Simulation summary

4H-silicon carbide, nearest-neighbor Ge_Si–Be_Si pair, 4H polytype, charge -1, spin 1/2, on the hexagonal site of Si and the hexagonal site of Si, about C1 symmetry, nucleus: C with 4 Si at 1.88 to 1.90 Å, 2.97 Å from the atom with the most spin, mean of 2 alike | r²SCAN on HSE06 geometries (remark: in a test radical the isotropic part was over 25% off the all-electron value) | isotropic ¹³C hyperfine coupling a: 12.3 MHz | axial ¹³C hyperfine coupling b (A∥ = a + 2b): 4.34 MHz